First-principles data

Within BEEF-vdW, Cs2UO2I4 (space group C2/m) is found to have a V/N of 43.3 Å^3/atom. tetragonal Co4Fe3Ni (space group P-4m2) (external pressure of 12 GPa) was studied in PBEsol (remark: doubtful), where its magneto-crystalline anisotropy energy per atom (positive values indicate an easy axis) equals -0.015 meV per atom and its magnetocrystalline anisotropy constant K (K > 0 for an easy axis) equals -0.238 MJ/m³. Within GFN1-xTB (tight binding), monoclinic ordered Ge0.75Si0.25C (space group Pm) (remark: doubtful: it relaxed to a cell whose proportions differ from the given one's by over 8%) is found to have a calculated energy gap of 0.00 eV. Cd2Hg2SeTe3 (space group Fmm2) was studied in PET-OMAD-S (machine-learned potential), where its V/N equals 32.9 Å^3/atom. cubic Ni2CuPb (space group Fm-3m) was studied in HSE06, where its N(E) within ~0.2 eV of EF equals 0.390 states/eV per atom and its average vF equals 8.662 10⁵ m/s. Within PBEsol+DMFT, tetragonal MnFe4Co2Pd (space group I4/mmm) is found to have a maximum long-time d-shell magnetic moment in the paramagnetic phase of 2.882 Bohr magnetons and a highest instantaneous on-site magnetic moment of the d electrons of 3.248 Bohr magnetons. Within PBEsol+SOC, Co4Sn (space group R-3m) is found to have a N(E) within ~0.2 eV of EF of 1.287 states/eV per atom, a maximum spin magnetic moment on a single atom of 1.797 Bohr magnetons and a max. abs. orbital moment on a single atom of 0.098 Bohr magnetons. Within OFR2, hexagonal Ir7Ge3Si (space group P-6m2) is found to have a N(E) within ~0.4 eV of EF of 0.547 states/eV per atom.